Simulation summary

With HISS, we obtain for the zinc hafnium oxide ZnHfO3 in R3c, no. 161 ([1-100] axis strained uniaxially by +0.75%) a calculated energy gap of 6.33 eV.